{"formula": "sublimation 1/2 Al2(NMe2)4(Me)2(s) → AlC5H15N2(g)", "case": "molecular crystal, space group P21/c, 4 formula units per primitive cell, hypothetical packing copied from the Ga analogue, an ordered model of a disordered crystal", "xc": "PBE0-D4//rev-vdW-DF2", "remark": "the same calculation in rev-vdW-DF2 missed its lab check on differences between like compounds", "sublimation enthalpy at 298 K [kJ/mol]": 150.1}
{"formula": "solid Ru(C11H17)(C7H5F6) (C11H17 has SMILES CCc1c(C)c(C)[c-](C)c1C, C7H5F6 has SMILES C=C(C=C([CH2-])C(F)(F)F)C(F)(F)F)", "case": "molecular crystal, space group P21, 2 formula units per primitive cell", "xc": "r²SCAN-D4//rev-vdW-DF2", "remark": "the same calculation in rev-vdW-DF2 missed its lab check on differences between like compounds", "sublimation enthalpy at 298 K [kJ/mol]": 95.5}
{"formula": "solid Co(C7H10N2)2(C8H5F3NO)2 (C7H10N2 has SMILES CN(C)c1ccncc1, C8H5F3NO has SMILES [O-]C(=Cc1ccccn1)C(F)(F)F)", "case": "molecular crystal, space group P-1, 1 formula unit per primitive cell", "xc": "r²SCAN+rVV10//rev-vdW-DF2", "remark": "the same calculation in rev-vdW-DF2 missed its lab check on differences between like compounds; a free molecule has an imaginary mode", "sublimation enthalpy at 298 K [kJ/mol]": 241.8}
{"formula": "sublimation Mn2(C4H14NSi2)4(s) → Mn2(C4H14NSi2)4(g) (C4H14NSi2 has SMILES C[SiH](C)[N-][SiH](C)C)", "case": "molecular crystal, space group P-1, 1 formula unit per primitive cell", "xc": "r²SCAN-D4//rev-vdW-DF2", "remark": "the same calculation in rev-vdW-DF2 missed its lab check on differences between like compounds; the crystal's bond lengths may be wrong, to judge by measurements", "sublimation enthalpy at 298 K [kJ/mol]": 148.0}